Simulation summary

[HSE06 with spin–orbit coupling] BaAu₂GeSeS₃ in P1: undoped conductivity over relaxation time (best conducting, 900 K) = 0.00066 ×10¹⁸ per Ω m s, undoped conductivity over relaxation time (second, 900 K) = 0.00053 ×10¹⁸ per Ω m s, undoped conductivity over relaxation time (third, 900 K) = 0.00047 ×10¹⁸ per Ω m s
[HSE06 with spin–orbit coupling] In₄GeS₃ in I4/mmm: undoped conductivity over relaxation time (300 K) = 550 ×10¹⁸ per Ω m s, undoped conductivity over relaxation time (600 K) = 540 ×10¹⁸ per Ω m s, undoped conductivity over relaxation time (900 K) = 540 ×10¹⁸ per Ω m s
[HSE06 with spin–orbit coupling] CdInPS in R3m: undoped conductivity over relaxation time (900 K) = 0.00029 ×10¹⁸ per Ω m s
[HSE06 with spin–orbit coupling] ordered Ge₀.₁₈₇₅Si₀.₈₁₂₅ in P1: undoped conductivity over relaxation time (best conducting, 600 K) = 0.00038 ×10¹⁸ per Ω m s, undoped conductivity over relaxation time (best conducting, 900 K) = 0.022 ×10¹⁸ per Ω m s, undoped conductivity over relaxation time (second, 600 K) = 0.00035 ×10¹⁸ per Ω m s, undoped conductivity over relaxation time (second, 900 K) = 0.021 ×10¹⁸ per Ω m s, undoped conductivity over relaxation time (third, 600 K) = 0.00035 ×10¹⁸ per Ω m s, undoped conductivity over relaxation time (third, 900 K) = 0.020 ×10¹⁸ per Ω m s
[r²SCAN with spin–orbit coupling] Ag₂HgSiTeS₃ in Cm (remark: The undoped crystal's own electrons and holes change the coefficient by 10 μV/K or more up to 10¹⁸ per cm³ at 600 K and up to 10¹⁹ at 900 K, and the second set's often at heavier doping and lower temperature too. Those values, of which some even have their sign reversed, hang on the gap, and on giving electrons and holes the same relaxation time. r2SCAN usually makes a gap too narrow. HSE06 gives these bands a gap of 1.09 eV): undoped conductivity over relaxation time (300 K) = 3.7e-05 ×10¹⁸ per Ω m s, undoped conductivity over relaxation time (600 K) = 0.023 ×10¹⁸ per Ω m s, undoped conductivity over relaxation time (900 K) = 0.24 ×10¹⁸ per Ω m s
[r²SCAN with spin–orbit coupling] RuAsP in Pmn2₁ (remark: The undoped crystal's own electrons and holes change the coefficient by 10 μV/K or more up to 10¹⁹ per cm³ at 600 K and up to 10²⁰ at 900 K, and the second set's often at heavier doping and lower temperature too. Those values hang on the gap, and on giving electrons and holes the same relaxation time. r2SCAN usually makes a gap too narrow. HSE06 gives these bands a gap of 0.95 eV): undoped conductivity over relaxation time (300 K) = 0.00028 ×10¹⁸ per Ω m s, undoped conductivity over relaxation time (600 K) = 0.083 ×10¹⁸ per Ω m s, undoped conductivity over relaxation time (900 K) = 0.77 ×10¹⁸ per Ω m s
[HSE06 with spin–orbit coupling] scandium trihydride (ScH₃) in Fm3̄m: undoped conductivity over relaxation time (300 K) = 160 ×10¹⁸ per Ω m s, undoped conductivity over relaxation time (600 K) = 160 ×10¹⁸ per Ω m s, undoped conductivity over relaxation time (900 K) = 170 ×10¹⁸ per Ω m s
[r²SCAN with spin–orbit coupling] anosovite-type tantalum(V) nitride: undoped conductivity over relaxation time (900 K) = 0.00043 ×10¹⁸ per Ω m s